Calculated properties

With HSE06@PBE, we obtain for hexagonal ordered Si0.5Ge0.5 (P-6m2) a computed band gap of 0.6 eV. As measured, Si0.5Ge0.5 (alloy, amorphous) has an optical gap of 1.43 eV (film, hydrogenated a-Si,Ge:H, about 50 at.% Ge, magnetron sputtered, Tauc plot).